DFT results

* amorphous In-Ga-Zn oxide (In:Ga:Zn = 2:1:3), O atom (bonded to 1 In and 2 Zn at 1.93 to 2.05 Å), defect-free, quenched sample 4: LAK on r²SCAN geometries (remark: such values missed their lab check; a learned potential made the glass) ¹⁷O quadrupolar coupling constant C_Q 4.78 MHz
* non-crystalline In-Zn oxide of metal composition In:Zn = 5:1, O atom (bonded to 4 In; 3.71 Å from the defect) at an O vacancy holding two H (charge +2; as one H on metal and a hydroxyl; the missing O was bonded to 2 In and 1 Zn; nearest metals Zn at 1.8 Å, In at 2.2 Å, In at 2.5 Å, In at 3.4 Å and In at 3.4 Å): DFT (r2SCAN) (remark: such values missed their lab check; a learned potential made the glass) ¹⁷O quadrupolar coupling constant C_Q 2.61 MHz, asymmetry parameter of the nuclear quadrupole interaction 0.33
* non-crystalline In-Ga oxide of metal composition In:Ga = 3:1, O atom (bonded to 2 In and 2 Ga; 3.97 Å from the defect) at an O vacancy (charge +2; the missing O was bonded to 3 In and 1 Ga; nearest metals In at 1.9 Å, In at 2.2 Å, Ga at 2.4 Å, In at 2.6 Å and In at 3.3 Å): DFT (r2SCAN) (remark: such values missed their lab check; a learned potential made the glass) ¹⁷O quadrupolar coupling constant C_Q 2.83 MHz, asymmetry parameter of the nuclear quadrupole interaction 0.52
* amorphous In-Ga-Zn oxide (In:Ga:Zn = 2:3:1), O atom (bonded to 2 Ga and 1 Zn; to 2 Ga without the defect; 2.48 Å from the defect) at an O vacancy with one H 4.2 Å away (charge -1; as H on metal; the missing O was bonded to 2 In and 2 Ga; the metals nearest to the vacant site are In at 1.6 Å, Zn at 1.8 Å, Ga at 1.9 Å, Ga at 3.1 Å and Ga at 3.6 Å): HSE06 on r²SCAN geometries (remark: such values missed their lab check; a learned potential made the glass; it may ionize in a larger cell; metals trap two of the electrons, and in HSE06 such forms are almost never as stable as charge +1) ¹⁷O quadrupolar coupling constant C_Q 5.25 MHz